DFT results

Experimentally, Cu2ZnSnSe4 (I-42m) has a thermal conductivity of 3.2 W/(m K) (stannite, 298 K).
Task: estimate the PET-OMAD-S+D3(BJ) (machine-learned potential) result for stannite-type CZTSe.
Answer: average lattice thermal conductivity at room temperature 6.859 W/(m K), lattice thermal conductivity κ⊥ (normal to c) at room temperature 7.069 W/(m K), c-axis phonon thermal conductivity κph at room temperature 6.440 W/(m K) and isotopically pure lattice thermal conductivity κ_pure at room temperature, averaged over x, y and z 6.980 W/(m K)